{"compound": "methylated a-SiO2 representing SiOCH, with surface densities of 2.8 nm⁻² for Si-CH3 and 1.4 nm⁻² for OH", "system": "reaction O-H* + SiMe2(NMe2)2 → O-SiMe2(NMe2)* + HNMe2 (SiMe2(NMe2)2 = bis(dimethylamino)dimethylsilane), 1.45 nm² cell", "method": "ωB97M-V//r2SCAN+rVV10", "remark": "r2SCAN+rVV10 missed its lab check on barriers; one patch of a glass that a learned potential made; the slab may have a lower form", "activation barrier relative to the adsorbed state [eV]": 0.48, "ETS relative to the separated reactants [eV]": -0.42}
{"compound": "bare silicon (001) wafer surface, 2×1 reconstructed", "system": "reaction Si4H10(g) → Si2H5* + Si2H5* (dissociative adsorption; the two halves go to facing atoms of two dimer rows) at whichever two nearby dimer atoms give the lowest path (bare Si and bare Si), 2.36 nm² cell", "method": "r2SCAN+rVV10", "remark": "this method missed its lab check on barriers; a lower path may exist; a state with two lone dangling bonds may have a lower, spin-polarized form", "Ea from the adsorbed state [eV]": 0.49, "ETS relative to separated reactants [eV]": -0.49, "activation energy of the reverse reaction [eV]": 2.07, "Ea,overall (largest energy increase from any state to a later one) [eV]": 0.49}